Crystal  Symmetry  Method  Result
Mg3Cd2O5  R-3m  DFT-r2SCAN  density 5.81 g/cm³; energy above competing phases 57 meV/atom; cohesive energy 4.38 eV/atom
Ga2 La1 Lu1 O6  Ibca, orthorhombic  DFT-r2SCAN  density 7.13 g/cm³; cohesive energy 6.06 eV/atom
SrZnSb3  P21/m  DFT-r2SCAN  density 5.54 g/cm³; energy above competing phases 68 meV/atom; cohesive energy 2.66 eV/atom; states at Fermi level 0.41 per eV per atom
B1 Hf2 Na1 O6  Pc, monoclinic  DFT-r2SCAN  density 7.51 g/cm³; cohesive energy 6.84 eV/atom